Within DFT-PBEsol, Ni16V6Si7 [Fm-3m, No. 225] (compare: elements) is found to have a band gap calculated with the PBEsol functional of 0.00 eV. Within DFT-PBEsol, V2Al6ScBe2RbO18 [R-3m, No. 166] (compare: mixture) is found to have a band gap calculated with the PBEsol functional of 2.74 eV. Nb6Ta6Cu13O36 [C2/m, No. 12] (compare: mixture) was studied in DFT-PBEsol, where its band gap calculated with the PBEsol functional equals 0.00 eV. CeLaO2 [P-6m2, No. 187] (compare: mixture) was studied in DFT-PBEsol, where its band gap calculated with the PBEsol functional equals 0.00 eV. Hf8Sc7NdN16 [R-3m, No. 166] (compare: mixture) was studied in DFT-PBEsol (remark: 4f levels left out), where its band gap calculated with the PBEsol functional equals 0.00 eV. Within DFT-PBEsol, Zn4Pd7Hf4 [P-43m, No. 215] (compare: mixture) is found to have a band gap calculated with the PBEsol functional of 0.00 eV. Within DFT-PBEsol, Co4Th7Ge2Si7 [Pm, No. 6] (compare: mixture) is found to have a band gap calculated with the PBEsol functional of 0.00 eV. Within DFT-PBEsol, MgGeV2O8 [C2/m, No. 12] (compare: mixture) is found to have a band gap calculated with the PBEsol functional of 2.92 eV. Within DFT-PBEsol, Zr2Cr15Zn47N64 [Cm, No. 8] (compare: mixture) is found to have a band gap calculated with the PBEsol functional of 1.01 eV. Within DFT-PBEsol, Au10Zr24C12PS [P2_1/m, No. 11] (compare: elements) is found to have a band gap calculated with the PBEsol functional of 0.00 eV. Ga2Rh3Li [P-3m1, No. 164] (compare: mixture) was studied in DFT-PBEsol, where its band gap calculated with the PBEsol functional equals 0.00 eV.